Computed values

monoclinic Sn3GeSi2N8 in #6 ((001) in-plane biaxial strain of +1.5%) was studied in PBE0@PBE, where its calculated minimum vertical band gap equals 3.198 eV.
In2GaAlS6 in Cm was studied in PBE0@PBE, where its calculated minimum vertical band gap equals 3.257 eV.